Simulation summary

SnReTe$_{4}$ in #187, under an applied pressure of 3 GPa
functional: PBE
remark: doubtful
electronic density of states at the Fermi level N(E$_{F}$): 0.708 states/eV per atom

ordered Sn$_{0.5}$Ge$_{0.5}$ in #194
functional: PBE
electronic density of states at the Fermi level N(E$_{F}$): 0.529 states/eV per atom

CSi$_{7}$ in #6
functional: optB88-vdW
electronic density of states at the Fermi level N(E$_{F}$): 0.065 states/eV per atom

CdCu$_{3}$O$_{4}$ in #6
functional: revPBE+D3(BJ)
electronic density of states at the Fermi level N(E$_{F}$): 0.526 states/eV per atom

GeBiInSe4 in I-4m2
functional: LDA
electronic density of states at the Fermi level N(E$_{F}$): 0.252 states/eV per atom

Ti$_{2}$CN in #123, ε$_{biax}$ = +3% in the (001) plane, all other strains zero
functional: PBEsol
electronic density of states at the Fermi level N(E$_{F}$): 0.342 states/eV per atom
mean magnitude of the group velocity on the Fermi surface: 5.727 10⁵ m/s
E(ε) − E(0): 35.27 meV per atom
mean in-plane stress (negative in compression): 18.19 GPa

PbAlSiH in #156, fixed BaAlSiH cell
functional: r2SCAN+rVV10
electronic density of states at the Fermi level N(E$_{F}$): 0.131 states/eV per atom

Pt in Fm-3m
functional: r²SCAN
electronic density of states at the Fermi level N(E$_{F}$): 1.944 states/eV per atom
mean magnitude of the group velocity on the Fermi surface: 4.131 10⁵ m/s
Hill-averaged shear modulus G$_{H}$: 51.76 GPa
modulus of elasticity (Hill average): 146.0 GPa
C11: 330.7 GPa
C12: 243.4 GPa
observed: shear modulus = 61 GPa (fcc, commercial purity), Young's modulus = 170 GPa (polycrystal, wire), C11 = 347 GPa (cubic, single crystal, 298 K), C12 = 251 GPa (fcc)

Mn2PI in P3m1
functional: LDA
electronic density of states at the Fermi level N(E$_{F}$): 0.594 states/eV per atom
mean magnitude of the group velocity on the Fermi surface: 1.706 10⁵ m/s
highest spin magnetic moment among all atomic sites: 3.476 μB

MnBN$_{2}$ in #187
functional: LDA
electronic density of states at the Fermi level N(E$_{F}$): 0.158 states/eV per atom
mean magnitude of the group velocity on the Fermi surface: 0.824 10⁵ m/s

DyAuSn in P63mc
functional: PBEsol
electronic density of states at the Fermi level N(E$_{F}$): 2.697 states/eV per atom
spin polarization around the Fermi energy: -91.49 %
highest spin magnetic moment among all atomic sites: 4.620 μB

Sr$_{2}$IrNiO$_{6}$ in #87, under an applied pressure of 4 GPa
functional: PBE
electronic density of states at the Fermi level N(E$_{F}$): 0.141 states/eV per atom
highest spin magnetic moment among all atomic sites: 1.665 μB

silicon ditelluride in #164
functional: vdW-DF-C09
electronic density of states at the Fermi level N(E$_{F}$): 0.491 states/eV per atom
mean magnitude of the group velocity on the Fermi surface: 5.080 10⁵ m/s

tantalum disilicide in #225
functional: PBE
electronic density of states at the Fermi level N(E$_{F}$): 0.784 states/eV per atom
mean magnitude of the group velocity on the Fermi surface: 5.648 10⁵ m/s

Y$_{6}$AlC$_{2}$Pb in #123, (001) biaxial strain, ε = -3%
functional: WC
electronic density of states at the Fermi level N(E$_{F}$): 0.304 states/eV per atom
E(ε) − E(0): 30.03 meV per atom
mean in-plane stress (negative in compression): -7.337 GPa

WMoN2 in Pmm2, +4.5% biaxial strain in the (010) plane, other dimensions held
functional: PBE
electronic density of states at the Fermi level N(E$_{F}$): 0.624 states/eV per atom
mean magnitude of the group velocity on the Fermi surface: 4.500 10⁵ m/s
E(ε) − E(0): 90.10 meV per atom
mean in-plane stress (negative in compression): 28.18 GPa